{"compound": "diamond cubic Si", "space_group": "Fd-3m", "system": "In on Si's site next to Zn on Si's site, charge 0, spin 1/2, about Cs symmetry, nucleus: Si with 1 Zn at 2.32 Å and 3 Si at 2.33 to 2.36 Å, 4.07 Å from the atom with the most spin", "method": "DFT-HSE06", "remark": "the cell is far too small for this state; rough, as it's sensitive to the k-mesh; the isotropic part lacks core polarization", "principal ²⁹Si hyperfine value (smallest in size) [MHz]": 9.67, "principal ²⁹Si hyperfine value (middle in size) [MHz]": 12.4, "principal ²⁹Si hyperfine value (largest in size) [MHz]": 14.6}